Computed values

In5AlP4Sb2 in P3m1, +0.75% uniaxial strain along [1-100]
functional: PBEsol
strain energy per atom: 0.356 meV/atom
stress along the uniaxial loading direction (positive for tension): 0.546 GPa

Cd4SeTe3 in Pm, -1.5% biaxial strain in the (001) plane
functional: PBEsol
strain energy per atom: 2.901 meV/atom
mean biaxial stress (tension positive): -0.948 GPa

corundum-type V2O3 in No. 167, uniaxial [0001] strain of +2.4%, laterally clamped
functional: PBEsol
remark: doubtful
strain energy per atom: 7.094 meV/atom
stress along the uniaxial loading direction (positive for tension): 10.06 GPa

B19 MoPt, under biaxial strain of -2.4% in the (010) plane
functional: MEAM (force field)
strain energy per atom: 32.39 meV/atom
mean biaxial stress (tension positive): -15.85 GPa